## α-cristobalite SiO₂(101) surface with 2.4 trimethylsiloxy and 2.4 OH groups per nm², band of the umbrella of CH3 bonded to Si (the higher in wavenumber of 2 such; 2 modes per cell) at the reacting site after the step O-H* + HfCl4 → O-HfCl3* + HCl, 1.6 nm² per periodic cell
PBEsol results
remark: not checked against measurements; one of several forms of this termination; the product may have lower forms; rough, from few k-points
infrared band strength per cell, summed over the two in-plane axes: 56 km/mol